crystal, space group, system, method, theoretical band-gap energy [eV]
KGdPdO3(100), No. 12, film thickness 12.5 Å, HSE06, 2.50